Computed values

Calculations on ordered FrNa0.25Li0.75Te (I-42m, tetragonal) with r2SCANh (remark: doubtful: it includes the strain energy of another functional's geometry) yield an energy of mixing from FrNaTe and FrLiTe in the P4/nmm structure of 7.056 meV/atom.
Calculations on ordered Ge0.5Si0.5O2 (Cc, monoclinic) with DFT-PBEsol yield a volume of 15.1 Å³ per atom.